According to GGA-PBEsol, monoclinic Li6YLuAs4 [C2/m, no. 12] (+2% (100) biaxial strain) has an elastic strain energy of 5.946 meV atom⁻¹ and an average in-plane normal stress (+ tensile, − compressive) of 2.756 GPa.

According to rev-vdW-DF2, tetragonal Rb3TlCl4 [I4/mmm, no. 139] (+3% (100) biaxial strain) has an elastic strain energy of 8.448 meV atom⁻¹ and an average in-plane normal stress (+ tensile, − compressive) of 1.164 GPa.

At the r²SCAN level, chalcopyrite CuBS2 (uniaxially strained by -0.5% along [110]) shows an elastic strain energy of 0.210 meV atom⁻¹ and a uniaxial stress σ (positive in tension) of -0.956 GPa.

At the r²SCAN level, chalcopyrite BeGeN2 ((001) biaxial strain, ε_∥ = +2.4%, ε_⊥ = 0) shows an elastic strain energy of 14.24 meV atom⁻¹ and an average in-plane normal stress (+ tensile, − compressive) of 10.22 GPa.

According to r²SCAN, MgCdSSe [P3m1] (+2% biaxial strain in the (0001) plane) has an elastic strain energy of 5.550 meV atom⁻¹ and an average in-plane normal stress (+ tensile, − compressive) of 1.689 GPa.

According to MACE-MPA-0 (machine-learned potential), tetragonal BaO2 [I4/mmm] (+3% shear strain between [001] and [110]) has an elastic strain energy of 1.569 meV atom⁻¹ and a shear stress of 0.962 GPa.

According to GGA-PBEsol, ScAlN2 [R-3m] (+3% biaxial strain in the (0001) plane) has an elastic strain energy of 28.57 meV atom⁻¹ and an average in-plane normal stress (+ tensile, − compressive) of 15.09 GPa.

According to r2SCAN+D3(BJ), monoclinic ordered Mg0.5Zn0.5PbBr4 [C2/m, no. 12] (uniaxially strained by -4.5% along [010]) has an elastic strain energy of 8.145 meV atom⁻¹ and a uniaxial stress σ (positive in tension) of -1.984 GPa.

At the CHGNet 0.3.0 (machine-learned potential) level, trigonal Zn2Cd4SeTe5 [P3m1, no. 156] (-1.5% (0001) biaxial strain) shows an elastic strain energy of 1.186 meV atom⁻¹ and an average in-plane normal stress (+ tensile, − compressive) of -0.372 GPa.

According to PET-MAD-S 1.6 (machine-learned potential), TiPtSi [F-43m] (+0.5% biaxial strain in the (001) plane) has an elastic strain energy of 0.525 meV atom⁻¹ and an average in-plane normal stress (+ tensile, − compressive) of 1.073 GPa.

At the LDA level, CaSn2 [P-3m1] (+4.5% uniaxial strain along [11-20], other dimensions held) (remark: doubtful) shows an elastic strain energy of 12.62 meV atom⁻¹.

At the GFN1-xTB (tight binding) level, monoclinic ordered Ge0.625Si0.375 [Pm, no. 6] ((001) biaxial strain, ε_∥ = +3.6%, ε_⊥ = 0) shows an elastic strain energy of 29.27 meV atom⁻¹ and an average in-plane normal stress (+ tensile, − compressive) of 4.913 GPa.

At the SCAN+rVV10 level, trigonal ordered Mg0.25Cd0.75S [P3m1, no. 156] (uniaxial ε_[0001] = +3%, ε_⊥ = 0) shows an elastic strain energy of 6.034 meV atom⁻¹ and a uniaxial stress σ (positive in tension) of 3.016 GPa.

At the PET-OMat-S+D3(BJ) (machine-learned potential) level, bismuthinite (bismuth sulphide) [Pnma, no. 62] (uniaxially strained by -1.6% along [001]) shows an elastic strain energy of 1.107 meV atom⁻¹ and a uniaxial stress σ (positive in tension) of -0.949 GPa.

According to r2SCAN+D3(BJ), BaCu2S2 [I41/amd] (-3% biaxial strain in the (001) plane) has an elastic strain energy of 11.19 meV atom⁻¹ and an average in-plane normal stress (+ tensile, − compressive) of -2.624 GPa.

According to PET-OMAD-S+D3(BJ) (machine-learned potential), montroydite (HgO) [Pnma] (+2.25% shear strain between [100] and [001]) has an elastic strain energy of 0.292 meV atom⁻¹ and a shear stress of 0.269 GPa.

At the r²SCAN level, tetragonal BeHgS2 [P-4m2, no. 115] (uniaxial ε_[001] = -2.25%, ε_⊥ = 0) shows an elastic strain energy of 3.900 meV atom⁻¹ and a uniaxial stress σ (positive in tension) of -2.774 GPa.

According to GFN1-xTB (tight binding), wurtzite SiGe [P63mc] (-1.2% biaxial strain in the (0001) plane) has an elastic strain energy of 3.548 meV atom⁻¹ and an average in-plane normal stress (+ tensile, − compressive) of -2.084 GPa.

According to GFN1-xTB (tight binding), rhombohedral GeSi8C [R3m, no. 160] ((10-10) biaxial strain, ε_∥ = +1.5%, ε_⊥ = 0) has an elastic strain energy of 6.480 meV atom⁻¹ and an average in-plane normal stress (+ tensile, − compressive) of 3.427 GPa.

According to r²SCAN, tetragonal Al3AsSb2 [I-4m2, no. 119] ((001) biaxial strain, ε_∥ = -3.6%, ε_⊥ = 0) has an elastic strain energy of 33.35 meV atom⁻¹ and an average in-plane normal stress (+ tensile, − compressive) of -5.889 GPa.

According to WC, ilmenite-type magnesium metagermanate (uniaxial ε_[0001] = -3%, ε_⊥ = 0) has an elastic strain energy of 7.852 meV atom⁻¹ and a uniaxial stress σ (positive in tension) of -8.532 GPa.

According to r²SCAN, orthorhombic Na3Li3TePo2 [Imm2, no. 44] (uniaxially strained by +0.75% along [001]) has an elastic strain energy of 0.150 meV atom⁻¹ and a uniaxial stress σ (positive in tension) of 0.220 GPa.

At the GFN1-xTB (tight binding) level, tetragonal B3N2P [I-4m2, no. 119] (uniaxial ε_[110] = -2.4%, ε_⊥ = 0) shows an elastic strain energy of 7.363 meV atom⁻¹ and a uniaxial stress σ (positive in tension) of -12.76 GPa.

At the HSEsol+SOC level, orthorhombic CdPbGeO4 [Pmc21, no. 26] ((100) biaxial strain, ε_∥ = +1.6%, ε_⊥ = 0) shows an elastic strain energy of 4.262 meV atom⁻¹ and an average in-plane normal stress (+ tensile, − compressive) of 3.035 GPa.